Formula & Case & Theory & Closest In-In approach in the cell [Å] & Closest In-O approach in the cell [Å] & Closest In-Zn approach in the cell [Å] & Closest O-O approach in the cell [Å] & Closest O-Zn approach in the cell [Å] & Closest Zn-Zn approach in the cell [Å] \\
\hline
IGZO (InGaZnO4) & O primary knock-on atom (PKA), layered, Ga/Zn-ordered structure, axes b < a < c, bonded to 3 In and 1 Zn, 182-atom cell at 0 K, kicked about 3° off [100], 60° from pointing at a bonded neighbour, on a line that passes 0.9 Å from the In atom 3.9 Å ahead, one trajectory after a recoil of 14.3 eV & r2SCAN molecular dynamics & 3.07 & 1.86 & 3.19 & 1.33 & 1.71 & 3.00 \\